Simulation summary

1. MgP8Te [P21/m]: r2SCAN+rVV10 calculated Kane energy at the minimum direct band gap 1.06 eV
2. YSc$_{3}$ [Cmcm, no. 63], start: r²SCAN: G0W0@r2SCAN τ$_{e}$ at 2 eV (G₀W₀) 3.1 fs, hot-electron inelastic mean free path at 2 eV calculated with G0W0 0.3 nm, G0W0 hole lifetime at 2 eV 1.6 fs, G0W0 hole inelastic mean free path at 2 eV 0.7 nm, hot-electron inelastic mean free path at 5 eV calculated with G0W0 0.2 nm
3. Fe2CoAs2P4 [P-1]: DFT-r2SCAN calculated lowest direct bandgap 0.69 eV
4. HfB2O5 [I4/mcm]: DFT-r2SCAN magnetic moment 0.00 μ_B/atom
5. Si$_{2}$SbAs$_{3}$ [Pbam, no. 55]: r2SCAN+rVV10 density 4.54 g cm⁻³, decomposition energy (negative if stable) 16 meV/atom, cohesive energy 3.68 eV per atom
6. CsInGe$_{2}$I$_{6}$ [R3, no. 146]: r2SCAN+rVV10 E$_{form}$ -0.62 eV per atom
7. Sb$_{2}$S$_{5}$ [P2$_{1}$2$_{1}$2, no. 18]: DFT-HSE06 calculated lowest direct bandgap 2.57 eV
8. InTaO$_{3}$F$_{2}$ [Pmma, no. 51]: DFT-HSE06 ion-clamped dielectric constant 3.45, frequency of the lowest Γ-point optical mode -126 cm-1, highest zone-centre phonon wavenumber with the longitudinal-optical (LO) correction 952 cm-1
9. Cs$_{2}$TeSe$_{2}$(021) [Cmc2$_{1}$, no. 36]: r2SCAN+rVV10 surface formation energy 0.28 J/m^2
10. NaTl$_{2}$BiF$_{6}$ [C2/c, no. 15]: DFT-r2SCAN E$_{form}$ -2.39 eV per atom
11. MgMnGe$_{2}$O$_{6}$ [R3, no. 146]: r2SCAN+U calculated lowest direct bandgap 1.80 eV
12. RbGaSi7P2 [P21/c]: DFT-r2SCAN r2SCAN phonon thermal conductivity in the a direction at 300 K from Boltzmann transport theory 8.64 W m-1 K-1, r2SCAN lattice thermal conductivity κ$_{L}$ in the b direction at 300 K from the phonon Boltzmann equation 7.88 W m-1 K-1, κ$_{L}$ along c at 300 K (r2SCAN-BTE) 2.22 W m-1 K-1, κ-weighted median phonon MFP (r2SCAN, BTE, 300 K) 28.0 nm, mean κ$_{lat}$ at 300 K with no phonon–isotope scattering (r2SCAN phonon BTE) 6.43 W m-1 K-1, 4-phonon to total scattering rate ratio for heat-carrying modes (phonon BTE, r2SCAN, 300 K) 8.3 %
13. Cs$_{2}$Se$_{2}$S [Pmc2$_{1}$, no. 26]: DFT-r2SCAN E$_{form}$ -0.96 eV per atom
14. BaSrCrMoO6 [F-43m]: DFT-r2SCAN density 6.30 g cm⁻³, decomposition energy (negative if stable) 13 meV/atom, cohesive energy 5.75 eV per atom, density of states at the Fermi level 0.22 per eV per atom
15. HfTi$_{2}$TaN$_{4}$ [I4/mmm, no. 139]: anisotropic Eliashberg theory in PBEsol critical temperature within the anisotropic Migdal–Eliashberg formalism 18.8 K
16. CoTiTe [F$\bar{4}$3m, no. 216]: DFT-r2SCAN density 7.65 g cm⁻³, decomposition energy (negative if stable) 215 meV/atom, cohesive energy 4.25 eV per atom, density of states at the Fermi level 1.15 per eV per atom
17. Ti$_{16}$O$_{31}$ [Amm2, no. 38]: r2SCAN+U density 4.13 g cm⁻³, decomposition energy (negative if stable) 47 meV/atom
18. Sc$_{4}$SnSb$_{3}$ [Pm$\bar{3}$m, no. 221], spin-orbit: if heavy: Ziman's formula (on r2SCAN's electron-phonon coupling, with PBEsol's spin-orbit correction) relative increase in electron-phonon resistivity with temperature at 300 K in r²SCAN (spin-orbit correction included, if any) 0.367 % per K
19. LaMoO$_{3}$ [Pnma, no. 62]: r2SCAN+U density 6.98 g cm⁻³, decomposition energy (negative if stable) -72 meV/atom
20. CoBe$_{5}$ [F$\bar{4}$3m, no. 216]: DFT-r2SCAN V/N 8.0 A^3/atom
21. Li3MgB6C6 [P-31m], spin-orbit: if heavy: anisotropic Eliashberg theory in r2SCAN anisotropic Eliashberg Tc with the r2SCAN functional (incl. SOC correction, if any) 60.0 K
22. Co$_{2}$NiInSn$_{2}$ [Cmmm, no. 65]: DFT-r2SCAN magnetic moment 0.00 μ_B/atom
23. Li$_{4}$Mn$_{2}$As$_{3}$ [Imm2, no. 44]: DFT-r2SCAN magnetic moment 1.00 μ_B/atom
24. BaGa$_{2}$O$_{4}$ [Pna2$_{1}$, no. 33]: r2SCANh (remark: without LO-TO splitting) ω$_{max}$(Γ) 832 cm-1